First-principles data

With DFT-LDA, we obtain for the (100) facet of tetragonal SrAg2Si2 in I4/mmm, no. 139 (4.3-Å-thick slab) a vacuum work function of 3.9 eV.
With GGA-PBEsol, we obtain for the (010) facet of orthorhombic TiW in Cmmm, no. 65 (13.7-Å-thick slab) a vacuum work function of 4.7 eV.
Calculations on the (110) facet of half-Heusler TaFeSb (10.4-Å-thick slab) with GGA-PBEsol yield a vacuum work function of 4.3 eV.
With PBE+D3(BJ), we obtain for a 2D form of monoclinic HfTaSe2Te2 in Pm, no. 6 (2 monolayers) (remark: doubtful) a vacuum work function of 4.4 eV.
With GGA-PBE, we obtain for the (11-20) facet of rhombohedral TiTaCN in R3m, no. 160 (6.1-Å-thick slab) a vacuum work function of 3.5 eV.
Measurements on Pd (fcc, Fm-3m) find a work function of 4.97 eV (photoelectric). Calculations on the (001) facet of face-centered cubic palladium (9.8-Å-thick slab) with GGA-PBE yield a vacuum work function of 5.1 eV.
With RPBE, we obtain for the (100) facet of orthorhombic ordered PtGe0.5Si0.5 in Pmn21, no. 31 (9.1-Å-thick slab) a vacuum work function of 4.7 eV.
Calculations on the (100) facet of orthorhombic PdNiGe in Pmn21, no. 31 (5.8-Å-thick slab) with GGA-PBE yield a vacuum work function of 4.6 eV.
With GGA-PBE, we obtain for the (11-20) facet of rhombohedral ordered Ga0.2Al0.8P0.6Sb0.4 in R3m, no. 160 (6.1-Å-thick slab) (remark: doubtful) a vacuum work function of 5.1 eV.
Calculations on the (010) facet of orthorhombic PtPdSi2 in Pmc21, no. 26 (12.2-Å-thick slab) with GGA-PBE yield a vacuum work function of 4.8 eV.
Calculations on the (100) surface of PdSn in Pnma (9.1 Å film) with GGA-PBEsol yield a vacuum work function of 4.4 eV.
With GGA-PBE, we obtain for the (0001) facet of trigonal Au2Cu in P-3m1, no. 164 (20.1-Å-thick slab) a vacuum work function of 4.9 eV.